Simulation summary

r2SCAN ΔSCF on r2SCAN+rVV10 geometries gives a surface Si atom (bonded to 3 N, and to N of the adsorbate; 0.1 Å below the adsorbate-free surface's top heavy atom) beside the adsorbed product of the step Hf(NEtMe)4 → Hf(NEtMe)3* + NEtMe* on pristine (0001) facet of β-phase Si3N4 (θ = 0.67 nm⁻²) (remark: its lab check passed, but had no case like this; the surface is metastable, as it has a lower form; the product may have lower forms) a core-level Si 2p3/2 binding energy (from the vacuum level of the adsorbate-free surface, calibrated to one measured line) of 106.18 eV, a core-level Si 2p3/2 binding-energy shift (relative to the substrate's own line) of -0.63 eV, an initial-state part of the Si 2p3/2 shift (relative to the substrate's own line) of -0.62 eV and a final-state (screening) part of the Si 2p3/2 shift (relative to the substrate's own line) of -0.01 eV. r2SCAN ΔSCF on r2SCAN+rVV10 geometries gives a surface Si atom (bonded to 3 Si, and to I of the adsorbate; 1.9 Å below the adsorbate-free surface's top heavy atom) beside reacted SiH2I2 (split into ClH2ISi (with Cl from the slab, with no bond to the surface) and I (on Si)) on dimerized Si(100) (2×1) with a monolayer of Cl, one on each dimer atom (θ = 0.85 nm⁻²) (remark: its lab check passed, but had no case like this; other products may be lower) a core-level Si 2p3/2 binding energy (from the vacuum level of the adsorbate-free surface, calibrated to one measured line) of 105.53 eV, a core-level Si 2p3/2 binding-energy shift (relative to the substrate's own line) of 0.61 eV, an initial-state part of the Si 2p3/2 shift (relative to the substrate's own line) of 0.50 eV and a final-state (screening) part of the Si 2p3/2 shift (relative to the substrate's own line) of 0.11 eV.